Simulation summary

At the HISS level, ordered InGaGeTe$_{0.5}$Se$_{2.5}$ [Amm2] (remark: doubtful: the cell and its end members may not have kept one structure) shows an enthalpy of mixing ΔH$_{mix}$ from the I4mm end members InGeGaTe$_3$ and InGeGaSe$_3$ of -7.486 meV atom⁻¹. According to WC, ordered InGaGeTe$_{1.5}$Se$_{1.5}$ [Amm2] (remark: doubtful: it includes the strain energy of another functional's geometry) has an enthalpy of mixing ΔH$_{mix}$ from the I4mm end members InGeGaTe$_3$ and InGeGaSe$_3$ of 14.12 meV atom⁻¹.